Crystal, Space group, Case, Theory, Mean lateral strain ε_lat [%]
YSc2InN, No. 123, -0.75% axial strain in the [110] direction, r²SCAN, 0.114
La3In2Ga, P-3m1, +0.75% uniaxial strain along [11-20], r²SCAN, -0.224
NiCu2, No. 139, -0.8% axial strain in the [110] direction, r²SCAN, 0.338
1T-SnSe2, No. 164, +1.5% axial strain in the [11-20] direction, r²SCAN+D3(BJ), -0.442
BaCa2P2, No. 164, -1.5% axial strain in the [11-20] direction, r²SCAN, 0.491
CdAs2, No. 98, -2.4% axial strain in the [110] direction, r²SCAN, 0.459
BaLaAu2Sn2, No. 164, +1% axial strain in the [0001] direction, r²SCAN, -0.236
BeZnS2, No. 156, -1% axial strain in the [1-100] direction, r²SCAN, 0.249
MnBeZn2O4, No. 121, -0.8% axial strain in the [110] direction, HSE06, 0.299
Ge5Si, No. 156, -0.8% axial strain in the [0001] direction, r²SCAN, 0.113
Sc3GaAlN5, No. 160, +1.5% axial strain in the [0001] direction, r²SCAN, -0.360
InGaAlN3, No. 156, +1% axial strain in the [0001] direction, r²SCAN, -0.203
MgHg6Te7, No. 160, +1.6% axial strain in the [0001] direction, r²SCAN, -0.434
CsIrTe2, R-3m, +1.5% uniaxial strain along [0001], r²SCAN, -0.272
Ga4PAs2Sb, No. 82, -1% axial strain in the [110] direction, HSE06, 0.220
MgO, No. 136, -1.5% axial strain in the [110] direction, r²SCAN, 0.349